Calculated properties

BeTe (space group F-43m) by r²SCAN+rVV10 -> calculated density 5.03 g/cm³, E_hull (compound itself excluded from the hull) -460 meV/atom, E_coh 3.64 eV/atom; vs observed: density 5.09 g/cm³ (zincblende, calculated density), cohesive energy 661 kJ/mol (heats of formation)
O2SSc2 (space group P63/mmc) by phonons at Γ and the response to a field (r²SCAN+rVV10) -> static dielectric constant εs (AMSET input) 16.2, ħω_po 69 meV